First-principles data

We ran r2SCAN meta-GGA on the (110) surface of gallium(III) antimonide (GaSb) (remark: on (110), C next to Ga, O to Ga and Sb, at a higher saddle than the lowest, with the bond at 1.73 Å) and found that its transition-state energy for splitting CO2 in r2SCAN is 1.75 eV.

We ran r2SCAN meta-GGA on C36 MgNi2(10-10) surface (space group No. 194) (remark: on (10−10), next to Mg and Ni, at a higher saddle than the lowest, with the bond at 1.76 Å) and found that its transition-state energy for splitting CO2 in r2SCAN is -1.15 eV.

We ran r2SCAN meta-GGA on Ni3ZnB2(001) surface (space group No. 12) (remark: on (001), C next to Ni, O to Zn, at a higher saddle than the lowest, with the bond at 2.01 Å) and found that its transition-state energy for splitting CO2 in r2SCAN is 0.23 eV.

When HfTiN(100) surface (space group No. 65) is calculated with r2SCAN meta-GGA (remark: on (100), C next to Hf and Ti, O to Ti, at a higher saddle than the lowest, with the bond at 1.34 Å), the transition-state energy for splitting CO2 in r2SCAN is -2.35 eV.

When LaCu2Sn2(001) surface (space group No. 129) is calculated with r2SCAN meta-GGA (remark: on the La side of (001), next to La, at a higher saddle than the lowest, with the bond at 1.81 Å), the transition-state energy for splitting CO2 in r2SCAN is -0.78 eV.